DFT results

an As vacancy with added F near the interface of Al2O3 on cation-terminated In0.5Ga0.5As(001), 4.9 Å into the In0.5Ga0.5As from interface 1, the upper cation-terminated (001) face of In0.5Ga0.5As against Al2O3; HSE06 (remark: one site in one model; includes a wider rearrangement of the stack; not checked against measurements); E_pass (vs. F2 molecules, EF at In0.5Ga0.5As midgap, exothermic if negative) -3.96 eV; ΔEr of passivation by HF releasing 1/2 H2 (ΔEr < 0 exothermic), EF = midgap of In0.5Ga0.5As -1.05 eV